Calculations on Fe interstitial migration in MoSi2 (I4/mmm) with PBEsol on r2SCAN geometries (remark: not checked against measurements) yield a migration barrier (within the (001) plane) of 2.57 eV and a migration barrier (in all three dimensions) of 2.63 eV.